Simulation summary

TiAl in P4/mmm, free-standing 1.28 nm diameter [100] nanowire, indices of the four-atom cell, 32 atoms per repeat, as Al16Ti16, 300 K, current along the wire by PBEsol on rescaled r2SCAN geometries (remark: not checked against measurements) → ballistic conductance at E − EF = -0.2 eV 7.20 G₀, ballistic conductance at E − EF = -0.1 eV 5.17 G₀, ballistic conductance at E − EF = +0.1 eV 5.72 G₀, ballistic conductance at E − EF = +0.2 eV 6.38 G₀
palladium monosilicide in Pnma, no. 62, isolated [001] nanowire with a diameter of 0.86 nm, made, 24 atoms/cell, cell formula Pd12Si12, 300 K, I ∥ wire axis by PBEsol on rescaled r2SCAN geometries (remark: not checked against measurements; partly reconstructed from the ideal cut) → ballistic conductance at E − EF = -0.2 eV 2.25 G₀, ballistic conductance at E − EF = -0.1 eV 3.01 G₀, ballistic conductance at E − EF = +0.1 eV 1.98 G₀, ballistic conductance at E − EF = +0.2 eV 1.69 G₀
Pt2Al3 in P-3m1, no. 164, isolated [2-1-10] nanowire with a diameter of 0.98 nm, made, 20 atoms/cell, cell formula Al12Pt8, 300 K, I ∥ wire axis by DFT-r2SCAN (remark: not checked against measurements; partly reconstructed from the ideal cut) → ballistic conductance at E − EF = -0.2 eV 6.35 G₀, ballistic conductance at E − EF = -0.1 eV 8.55 G₀, ballistic conductance at E − EF = +0.1 eV 5.78 G₀, ballistic conductance at E − EF = +0.2 eV 5.79 G₀
triniobium aluminide in Pm-3n, no. 223, isolated [100] nanowire with a diameter of 0.59 nm, made, 8 atoms/cell, cell formula Al2Nb6, 300 K, I ∥ wire axis by PBEsol on rescaled r2SCAN geometries (remark: not checked against measurements; functionals differ widely on its moments) → ballistic conductance at E − EF = -0.2 eV 3.74 G₀, ballistic conductance at E − EF = -0.1 eV 3.69 G₀, ballistic conductance at E − EF = +0.1 eV 4.86 G₀, ballistic conductance at E − EF = +0.2 eV 3.42 G₀